Calculated properties

| Compound | Space group | Case | measured | Method | Result |
|---|---|---|---|---|---|
| monoclinic arsenic(III) oxide | P21 | - | As2O3 (amorphous): shear modulus = 4.5 GPa, Young's modulus = 11.9 GPa | r2SCAN+rVV10 | shear modulus μ 14 GPa; modulus of elasticity 34 GPa |
| tetragonal Zr4NbGa3 | I4/mcm | (110) surface | - | r2SCAN | surface energy per unit area 1.89 J/m² |
| Ta4Nb4Ru | C2/m | (11-2) surface | - | r2SCAN | workfunction 3.98 eV |
| tetragonal In4PbBi4 | I4/m | - | - | r2SCAN+rVV10 | calculated density 9.50 g/cc; decomposition energy (negative if stable) 110 meV/atom; cohesive energy 2.58 eV per atom; total density of states (TDOS) at EF 0.56 per eV per atom |